Simulation summary

| Formula | Case | Theory | Remark | Result |
|---|---|---|---|---|
| 4-atom Cu cluster on θ-TaN(0001) terminated by one monolayer of NH in the next N positions | lowest in energy among the heaped or upright isomers | DFT (PBEsol) | an idealized termination | closest Cu···Cu contact within the cluster 2.33 angstrom; nearest-neighbour distance to surface N 1.97 angstrom; cluster net charge from Bader analysis 0.88 e; cluster-projected net spin moment, Hirshfeld scheme 0.0 Bohr magnetons; adhesion energy relative to the free cluster frozen in its supported geometry (positive = bound) 3.12 eV |
| a 5-atom Cu cluster on Ru(0001) | lowest flat-lying form | r2SCAN+rVV10 | - | closest Cu···Cu contact within the cluster 2.50 angstrom; nearest-neighbour distance to surface Ru 2.48 angstrom; cluster net charge from Bader analysis 0.14 e; cluster-projected net spin moment, Hirshfeld scheme 0.0 Bohr magnetons; adhesion energy relative to the free cluster frozen in its supported geometry (positive = bound) 11.00 eV |
| a 2-atom Cu cluster on Si(100)-(2×1), with one H on each dimer atom | lowest heaped or upright form | r2SCAN+rVV10 | an atom lies within the surface | closest Cu···Cu contact within the cluster 2.29 angstrom; nearest-neighbour distance to surface H 1.78 angstrom; cluster net charge from Bader analysis -0.18 e; cluster-projected net spin moment, Hirshfeld scheme 0.0 Bohr magnetons; adhesion energy relative to the free cluster frozen in its supported geometry (positive = bound) 2.62 eV |
| Cu_5 cluster on α-Al$_2$O$_3$(0001) hydroxylated with 15.3 bridging OH per nm² | lowest in energy among the heaped or upright isomers | r2SCAN+rVV10 | - | closest Cu···Cu contact within the cluster 2.24 angstrom; nearest-neighbour distance to surface O 1.94 angstrom; cluster net charge from Bader analysis 0.02 e; cluster-projected net spin moment, Hirshfeld scheme 0.9 Bohr magnetons; adhesion energy relative to the free cluster frozen in its supported geometry (positive = bound) 2.87 eV |
| Cu_n (n = 3) on an α-cristobalite SiO$_2$(101) slab with 4.9 surface Si-H bonds per nm² | lowest in energy among the heaped or upright isomers | r2SCAN+rVV10 | - | closest Cu···Cu contact within the cluster 2.26 angstrom; nearest-neighbour distance to surface O 2.03 angstrom; cluster net charge from Bader analysis 0.05 e; cluster-projected net spin moment, Hirshfeld scheme 0.8 Bohr magnetons; adhesion energy relative to the free cluster frozen in its supported geometry (positive = bound) 1.06 eV |